According to MACE-MPA-0 (machine-learned potential), the (110) surface of tetragonal Nb5Pd4As4 (space group No. 87) (slab thickness = 14.8 Å) has a surface energy per unit area of 1.31 J m-2.
At the GGA-PBEsol level, neutral Ni_Mn in tetragonal MnNi6Zn (space group No. 123) (32-atom simulation cell) shows an electronic density of states near the Fermi level (within about 0.4 eV) of 1.193 states/eV per atom, a spin polarisation of the electronic states near the Fermi level of -20.69 %, a net magnetic moment of the simulation cell (spin only) of 19.95 μ_B and a highest spin magnetic moment among all atomic sites of 2.965 μ_B.
According to optB86b-vdW, As_Sn in rhombohedral SnSb2Te4 (space group No. 166) (1 out of 4) (remark: doubtful: it includes the strain energy of another functional's geometry) has a substitutional energy of 1.32 eV.
At the MACE-MPA-0 (machine-learned potential) level, cubic URe3O12 (space group No. 229) shows an isotropic shear modulus μ (Hill approximation) of 77.03 GPa, a polycrystalline Young's modulus (Hill) of 202.7 GPa, a max. Γ phonon freq. (computed cell) of 941.1 1/cm, an isotropic Poisson ratio (VRH) of 0.315, a vL (polycrystal) of 6.430 km/s and an isotropic aggregate VS of 3.339 km/s.
At the r²SCAN level, neutral V_O in cubic Ti6Sn2O (space group No. 225) (36-atom simulation cell) shows an average outward displacement of the defect's nearest neighbors of -0.029 angstrom and a max. displacement of host atoms of 0.030 angstrom.
According to HSE, neutral v_O (site 1 of 10) in triclinic TaNbV2O10 (space group No. 1) (28-atom simulation cell) has an average outward displacement of the defect's nearest neighbors of 0.736 angstrom and a max. displacement of host atoms of 0.736 angstrom.
At the HSE12s level, the (100) surface of tetragonal HfFe4Ge2 (space group No. 136) (slab thickness = 6.9 Å) (remark: doubtful: the cells may be in different spin or electronic states, so their differences needn't come from the stated change) shows an E_vac − EF of 4.49 eV.
According to mBEEF, the (100) surface of Mg2LaInSi (space group I4mm) (4.4 Å film) has an E_vac − EF of 3.39 eV.